Calculated properties

formula & symmetry & theory & result \\
\hline
tetragonal La$_{2}$Rh$_{4}$PdSb$_{3}$ & P$\bar{4}$m2, No. 115 & r2SCAN & shortest Rh–Sb bond length 2.54 Å; shortest Rh–Pd bond length 2.69 Å; shortest La–Rh bond length 3.22 Å \\
hexagonal Zr$_{5}$Sn$_{3}$Si & P6$_{3}$/mcm, No. 193 & r2SCAN & average net Bader charge per Zr atom 1.19 e; average net Bader charge per Sn atom -1.51 e; average net Bader charge per Si atom -1.43 e \\
L21 Pd$_{2}$ZrSn & - & r2SCAN & Im ε$_{inter}$ at ħω = 3 eV 13; Im ε$_{inter}$ at ħω = 5 eV 16 \\
monoclinic MnPu$_{2}$N$_{2}$Te$_{2}$ & C2/m, No. 12 & r2SCAN & V$_{zz}$(Mn) -12.3 ×10²¹ V/m²; asymmetry parameter of the electric field gradient at Mn 0.12; Mn quadrupolar coupling constant C$_{Q}$ (absolute value) 98.3 MHz; highest zero-field quadrupole resonance frequency of the Mn nuclei 29.4 MHz; V$_{zz}$(N) 2.07 ×10²¹ V/m²; asymmetry parameter of the electric field gradient at N 0.27 \\